* Sr2Rh4NiSb3 (C222), Pt substituting for Rh (site 2 of 3), 1 in 12: r2SCAN meta-GGA density of states within about 0.4 eV of the Fermi energy 0.719 states/eV per atom, spin polarization near EF -14.46 %, net spin magnetic moment per cell 3.275 Bohr magnetons, max. atomic spin moment ms 0.836 Bohr magnetons